{"formula": "Sr₂PdO₃ (strontium palladium oxide)", "sg": "Immm, No. 71", "case": "(0 0 1) surface plane", "xc": "r2SCAN", "valence band maximum below the vacuum level [eV]": 2.97}
{"formula": "Ge₂S₃", "sg": "P3̄1m, No. 162", "xc": "r2SCAN", "volume per atom [Å³ per atom]": 26.1}